Crystal & Symmetry & Method & Result \\
\hline
YHO & R$\bar{3}$m & r2SCAN shifted to the HSE06 gap & direct-transition absorption onset at α = 1 × 10⁴ cm⁻¹ 4.94 eV; computed blueshift of the absorption onset from the bandgap 0.87 eV; direct-transition absorption onset at α = 10 × 10⁴ cm⁻¹ 5.06 eV; optical absorption coefficient for vertical transitions at a wavelength of 589 nm 0.00 per μm; photovoltaic efficiency limit of a 0.5 μm film from direct optical transitions 0.0 % \\
CuV$_{4}$S$_{8}$ (copper vanadium sulfide) & F$\bar{4}$3m & r2SCAN + spin-orbit coupling & spin-only magnetisation 0.27 T \\
VRh & P4/mmm & DFT (r2SCAN) & bulk modulus B$_{0}$ 254 GPa \\
Li$_{2}$LaCeO$_{2}$Se$_{2}$ & P4mm & DFT (r2SCAN) & average atomic basin volume of lithium from Bader analysis 3.6 Å3; average atomic basin volume of lanthanum from Bader analysis 20.0 Å3; average atomic basin volume of cerium from Bader analysis 19.4 Å3; average atomic basin volume of oxygen from Bader analysis 13.2 Å3; average atomic basin volume of selenium from Bader analysis 38.6 Å3 \\
BaSrAg$_{2}$Se$_{2}$F$_{2}$ & P4mm & DFT (r2SCAN) & slope of E$_{g}$ versus pressure 46.3 meV/GPa; computed change in band gap per unit volumetric strain -2.54 eV; computed V(∂E$_{g}$^dir/∂V) -2.54 eV; bulk modulus −V(∂P/∂V) 54.9 GPa \\
La-Pd-Au compound La$_{2}$Pd$_{15}$Au$_{2}$ & R$\bar{3}$m & DFT (r2SCAN) & principal EFG component V$_{zz}$ at the La site 4.60 ×10²¹ V/m²; asymmetry parameter η of the La EFG tensor 0.00; La NQCC (absolute value) 22.9 MHz; highest-frequency La NQR line 4.91 MHz \\
Er3Pd7P4 & C2/m & DFT (r2SCAN) & real part of the dielectric constant at a wavelength of 633 nm 4.8; imaginary dielectric function ε$_{2}$(633 nm) 14 \\
RbAcTa2O7 & P4/mmm & DFT (r2SCAN) & average volume per atom 16 Å³ per atom \\
defect chalcopyrite CdGa2Te4 & I-4 & r2SCAN+rVV10 & elastic stiffness constant C$_{11}$ 48.6 GPa; elastic stiffness constant C$_{12}$ 20.8 GPa; elastic stiffness constant C$_{13}$ 28.1 GPa; elastic stiffness constant C$_{33}$ 49.1 GPa; elastic stiffness constant C$_{44}$ 27.1 GPa; elastic stiffness constant C$_{66}$ 22.7 GPa \\
PtSnO$_{4}$ (platinum tin oxide) & Cmmm & r2SCAN + spin-orbit coupling & hole-band spin splitting 0.00 meV; valence-band spin-splitting strength α$_{v}$ 0.00 eV Å; spin-splitting energy ΔE (CB) 0.00 meV; spin-splitting parameter α of the conduction band 0.00 eV Å \\
Ni6Sn2P & P-62m & DFT (r2SCAN) & average net Bader charge per Ni atom -0.03 e; average net Bader charge per Sn atom 0.28 e; average net Bader charge per P atom -0.37 e \\
Ag1 Cl5 In1 & C2/c & hybrid DFT (HSE06) & magnitude of the largest Ag magnetic moment within atomic spheres 0.40 μB; magnitude of the largest Cl magnetic moment within atomic spheres 0.12 μB \\
Na$_{7}$O$_{2}$I$_{2}$Cl & I4/mmm & DFT (r2SCAN) & computed energy band gap 2.9 eV \\
Cu$_{2}$CdO$_{4}$ (copper cadmium oxide) & I4$_{1}$/amd & DFT (r2SCAN) & valence-band hole effective mass within the ab plane 3.9 m₀; c-axis hole mass m$_{h}$,c 2.8 m₀ \\
Ca-Ir-Pt-Al compound Ca$_{2}$IrPt$_{3}$Al$_{4}$ & P$\bar{4}$m2 & DFT (r2SCAN) & optical reflectivity R at 450 nm 59 %; optical reflectivity R at 550 nm 60 %; optical reflectivity R at 633 nm 63 %; optical reflectivity R at 650 nm 63 % \\
Zr-Nb compound ZrNb$_{3}$ & Cmcm & DFT (r2SCAN) & electronic density of states at the Fermi level N(E$_{F}$) 1.29 per eV per atom \\